First-principles data

MgZn2O3 [P3m1] (P3m1 order with 33% unlike pairs) was studied in PBE, where its energy relative to the P63mc order equals -0.264 meV/atom.